Simulation summary

Interstitial silicon in Zr₂Si [No. 140] (most stable open-site configuration found, dumbbells excluded) was studied in PBEsol + dilute-defect thermodynamics (remark: not checked against measurements), where its effective (Arrhenius) formation energy at 300 °C (stoichiometric crystal) equals 3.89 eV, its effective (Arrhenius) formation energy at 300 °C (0.2 at.% excess Si) equals 2.27 eV and its effective (Arrhenius) formation energy at 300 °C (0.2 at.% excess Zr) equals 5.93 eV.